Calculated properties

HSE06 hybrid DFT predicts that MgCd2HgS2Se2 in Pm, no. 6 has an average distance from Cd to its 4 nearest neighbors of 2.602 Å and an average distance from Mg to its 4 nearest neighbors of 2.524 Å.
PET-OMAD-S (machine-learned potential) gives BeLi2Cl4 in I-42m, no. 121 a bulk modulus B0 of 17 GPa.
evGW@r2SCAN gives MgCd3SeTe2S in Pm, no. 6 a calculated energy band gap of 1.6 eV.
r2SCAN+rVV10 gives Pb3SnS4 in Amm2, no. 38 (biaxial ε∥ = +1.6%, (001) plane) a longest center-to-vertex distance in the Pb coordination polyhedron of 3.032 Å and an out-of-plane strain ε⊥ for the (001) orientation of -0.730 %.
r2SCAN+rVV10 gives RhPdZnGa in F-43m, no. 216 an electronic density of states near the Fermi level (within about 0.2 eV) of 0.432 states/eV per atom and a Fermi-surface average of vF of 5.399 10⁵ m/s.
DFT-LDA gives Ta2Ti2CN3 in P3m1 an electronic density of states near the Fermi level (within about 0.2 eV) of 0.760 states/eV per atom and a maximum local spin moment of 0.013 μB.
Stillinger-Weber (force field) gives CdHgZn2S4 in R3m, no. 160 (-1.5% strain applied along the [11-20] axis) a V/N of 22 Å^3/atom.
DFT-LDA gives TiMnTe4 in P-3m1, no. 164 ([11-20], [0001] shear strain component = +0.75%) a magnetization M of 0.5 μB/atom.
r2SCAN meta-GGA gives Al4PSb3 in I-42m, no. 121 a lowest q = 0 optical phonon frequency ν_opt (minus sign if imaginary) of 81.67 cm-1.
PET-OMat-S (machine-learned potential) predicts that MgVRh2 in P4/mmm, no. 123 has a lowest q = 0 optical phonon frequency ν_opt (minus sign if imaginary) of 107.6 cm-1.
DD-r2SCANH gives ε-bismuth oxide (biaxial ε∥ = +1.5%, (100) plane) a calculated energy band gap of 4.0 eV. Measurements on unstrained Bi2O3 (α, monoclinic, P21/c) find a band gap of 2.85 eV.
DFT (PBEsol) gives VIrCo in P6_3/mmc, no. 194 (biaxial ε∥ = +1.5%, (0001) plane) a lowest q = 0 optical phonon frequency ν_opt (minus sign if imaginary) of 104.3 cm-1.
DFT (PBEsol) gives Pd2Ga2Al in P-3m1, no. 164 (remark: without LO-TO splitting) a highest phonon wavenumber at q = 0 (without LO–TO splitting) of 311 cm-1.
r2SCAN+D4 predicts that Ag3InGa2O6 in C2/m (remark: doubtful) has a low-frequency dielectric constant of 10.
optB88-vdW gives Ruddlesden-Popper Rb3Cd2Cl7 a second-order elastic constant C33 of 45.94 GPa, a second-order elastic constant C44 of 6.49 GPa, a νH of 0.321, a longitudinal acoustic velocity (polycrystalline average) of 3.462 km/s, an isotropic aggregate VS of 1.778 km/s and a θD from elastic constants of 189.7 K.
AM05 gives PdAuO2 in P63/mmc an electronic density of states near the Fermi level (within about 0.2 eV) of 0.680 states/eV per atom.